KNaLiAu3P2 [R3m] by HSE (remark: doubtful: it includes the strain energy of another functional's geometry) -> alloy formation enthalpy from the R-3m parent compounds KNa2Au3P2 and KLi2Au3P2 1.158 meV per atom